Computed values

When an In atom (bonded to 6 O at 2.06 to 2.54 Å) in a-InGaZnO₄ (defect-free, quenched sample 2) is calculated with HSE06 on r²SCAN geometries (remark: such values missed their lab check, which had only other elements; a learned potential made the glass), the C_Q (e²qQ/h) of ¹¹⁵In is -311 MHz.
We ran ωB97M-V//r²SCAN+rVV10 on SiH3(NMe2) adsorbed on amorphous SiO2 with 4.1 OH per nm² (coverage 0.69 per nm², intact) (remark: the same calculation in r2SCAN+rVV10 missed its lab check; one small patch, and a learned potential made the glass; the surface is metastable, as it has a lower form) and found that its Ead (negative values indicate attraction to the surface) is -0.79 eV.